* Cu<sub>3</sub>Nb<sub>4</sub> (space group Cmmm), Cu-site Co, 1 of 12 replaced: GGA-PBEsol ΔE<sub>sub</sub> -0.27 eV
* V<sub>2</sub>NiMnO<sub>7</sub> (space group C2): GGA-PBEsol (remark: not the ground state) magnetic moment per atom 0.63 μB per atom
* TaFeSr<sub>2</sub>O<sub>6</sub> (space group P2<sub>1</sub>/c), (010) face, film thickness 11.2 Å: r²SCAN (remark: not the ground state) E<sub>surf</sub> 1.30 J m-2
* NaCaCoH6 (space group F-43m): GGA-PBEsol frequency of the lowest Γ-point optical mode (negative values denote imaginary frequencies) 191.1 cm^-1, mean electronic dielectric constant ε<sub>∞</sub> 4.204, polarization-averaged long-wavelength refractive index 2.050, extraordinary minus ordinary refractive index 0.000